Compound & Symmetry & Theory & Remark & Result \\
\hline
CaPbTe2 & P4/mmm & DFT-r2SCAN & - & energy at which optical absorption first reaches 10 per micrometre 1.748 eV; reflectivity R(λ = 589 nm) 52.68 %; n(589 nm) 5.506; optical extinction coefficient at a wavelength of 589 nm 2.053; n(193 nm) 1.183; optical extinction coefficient at a wavelength of 193 nm 2.032 \\
LaAuSeSO₈ & P3m1, no. 156 & DFT-HSE06 & - & calculated band gap 3.3 eV \\
SrCdGe₂As₄ & P1, no. 1 & PET-OMat-S (machine-learned potential) & without LO-TO splitting & ω_max(Γ) 270 cm-1 \\
V₃Mn₃Ge₂ & Pmm2, no. 25 & DFT (LDA) & - & D(E) averaged from about 0.2 eV below to about 0.2 eV above EF 0.788 states/eV per atom \\